DFT results

Crystal  Symmetry  System  Method  Remark  Result  measured
θ-aluminium oxide  -  (001) slab, 21.7 Å thick film  LDA  -  electron affinity χ 3.88 eV  Al2O3 (amorphous): electron affinity = 3 eV
WTiO4  Cmmm  -  PBE  without LO-TO splitting  highest phonon wavenumber at q = 0 (without LO–TO splitting) 658 1/cm  -
trigonal RuCoCu2  P3m1, no. 156  -  PET-OMat-S (machine-learned potential)  -  lowest ω_opt(Γ) (< 0 if imaginary) 85.24 1/cm  -
monoclinic TiGeSi  C2/c, no. 15  (001) slab, 8.7 Å thick film  PBE  -  electron work function 3.81 eV  -